Calculated properties

| Crystal | Case | Method | Remark | Minimum He ion energy to give the threshold recoil [eV] | Minimum Ne ion energy to give the threshold recoil [eV] | Minimum Ar ion energy to give the threshold recoil [eV] | Minimum Kr ion energy to give the threshold recoil [eV] | Minimum Xe ion energy to give the threshold recoil [eV] | Minimum electron energy to give the threshold recoil [keV] |
|---|---|---|---|---|---|---|---|---|---|
| H-terminated Si(110) with an additional 4.8 H per nm² | recoil ejection of H from the surface, momentum imparted along the outward normal to the topmost atom, H, held to the surface by 1 H-Si bond, 1.25 nm² surface cell at 0 K | r²SCAN molecular dynamics | this method missed its lab check on differences between elements' cohesive energies; from the kinematics of one elastic head-on hit from behind, so not a sputtering threshold | 6.13 | 21.8 | 41.1 | 83.9 | 130 | 1.81 |
| chlorinated monoclinic HfO2(-111) with 2.3 terminal and 6.9 bridging Cl per nm² | recoil ejection of O from the surface, O bound to the surface by 3 O-Hf bonds and 2.20 Å lower than the top atom of the slab, kicked 50° off the outward normal along a random unobstructed azimuth, 1.31 nm² lateral cell, 0 K | r²SCAN molecular dynamics | not checked against measurements; may be off, as the trajectory didn't conserve energy well; it probably has to squeeze past another atom; from the kinematics of one elastic head-on hit from behind, so not a sputtering threshold | 21.1 | 13.7 | 16.5 | 25.1 | 34.9 | 90.4 |